| Formula | Space group | System | Functional | Result |
|---|---|---|---|---|
| Ag<sub>2</sub>Nb | P6/mmm | +2.25% shear deformation between [0001] and [1-100] | optPBE-vdW | density of states within about 0.2 eV of the Fermi level 0.352 states/eV per atom; mean Fermi velocity 4.451 10⁵ m/s; energy relative to the unstrained cell 0.923 meV/atom; shear stress 0.748 GPa |
| W4Ru2CoCu | Amm2 | - | MGGAC | density of states within about 0.2 eV of the Fermi level 0.615 states/eV per atom |
| HfTiN<sub>2</sub> | R-3m | at a pressure of 6 GPa | GGA-PBEsol | density of states within about 0.2 eV of the Fermi level 0.377 states/eV per atom; mean Fermi velocity 6.840 10⁵ m/s |
| Ca6Al2O | Fm-3m | - | HSE06 | density of states within about 0.2 eV of the Fermi level 0.885 states/eV per atom; elastic constant C11 13.37 GPa; elastic constant C12 49.23 GPa; elastic constant C44 37.05 GPa |